DFT results

Task: estimate the r2SCAN + SOC result for n-type carriers in Ta4Li2O11 (No. 167).
Answer: (S²σ/τ)_max at T = 300 K 16 ×10¹⁰ W/(m K² s), (S²σ/τ)_max at T = 600 K 21 ×10¹⁰ W/(m K² s) and (S²σ/τ)_max at T = 900 K 21 ×10¹⁰ W/(m K² s)

Task: estimate the r2SCAN result for ZnCdMg2O4 (No. 121).
Answer: specific heat at constant volume at 298 K 0.533 J g⁻¹ K⁻¹

Q: What does r2SCAN give for wurtzite-derived Zn2PN3 (at 600 kelvin)?
A: The phonon thermal conductivity (κph) is 13 W/mK, the lattice thermal conductivity κl in the absence of isotopic disorder is 13 W/mK, the polycrystalline lattice thermal conductivity (100 nm grain size) is 6.2 W/mK, the thermal diffusivity of the lattice is 3.7 mm²/s, the isochoric heat capacity per unit volume is 3.49 MJ/(m³ K) and the heat-capacity-weighted relative anharmonic linewidth (% of phonon frequency) is 2.4.

Task: estimate the r2SCAN result for Ta2ZnO6 (No. 150) (remark: signs depend on the cell's orientation).
Answer: SHG tensor component d11 -0.22 pm/V